Computed values

| compound | symmetry | method | remark | result | lab value |
|---|---|---|---|---|---|
| Fe3Si | P63/mmc | r²SCAN | - | mass density 7.09 g cm⁻³; atomisation energy per atom 4.82 eV/atom; Fermi-level density of states 0.56 per eV per atom | Fe3Si (D0_3, Fm-3m): density 7.25 g/cm³ (from lattice parameters) |
| IrPt3B2 | Pm | r²SCAN | - | ΔHf -0.22 eV/atom | - |
| RbBaCoF6 | F-43m | r2SCAN+U | - | ΔHf -3.10 eV/atom | - |
| LaNiO3 | R-3c | GGA-PBEsol | the magnetic order is undecided | unsigned degree of spin polarisation at EF 21 %; E(lowest non-FM order) − E(FM) 1 meV per magnetic atom | - |